{"formula": "CdZn2S2Te", "sg": "Imm2", "case": "on the lattice of MgZn2S2Te", "xc": "PBEsol+D3", "electron effective mass m* [m₀]": 0.10}